DFT results

## ordered Zr0.75Ti0.25N [R-3m, no. 166]
DFT (PBEsol) results
bulk modulus: 273 GPa

## Cu2HgSiTeS3 [Cm, no. 8]
r2SCAN+rVV10 results
bulk modulus: 73 GPa